According to r2SCAN, NiO3Sn (No. 148) (-2.25% uniaxial strain along [11-20], other dimensions held) has a computed band gap Eg of 1.83 eV.
At the HSE06 level, SrIrFeGe2 (I-4m2) shows an average DOS within approximately ±0.4 eV of the Fermi level of 0.355 states/eV per atom.
At the r2SCAN level, GeI2Sr4Te (No. 10) shows a volume of 38.9 Å^3/atom.
According to PBEsol, CsLi2Sb (No. 225) has an electron band mass of 0.38 m_0.